Calculated properties

* GeS2 in non-crystalline form, reaction Ge-S + H2O → Ge-OH + H-S of one molecule with one Ge-S bond, at one 2.14 Å bond picked for a low transition state and for a low product, with the attacked Ge bonded to 3 S, and the leaving S to 2 Ge at an angle of 100° to the bond, at the transition state: r2SCAN+rVV10 (remark: a learned potential made the glass; the attacked bond doesn't fully break) net charge on the attacked Ge by Bader partitioning 1.59 e, partial charge (Bader) on the leaving S -0.63 e, AIM charge on the oxygen atom from the reactant molecule -1.21 e, net atomic charge of the transferred H from Bader analysis 0.40 e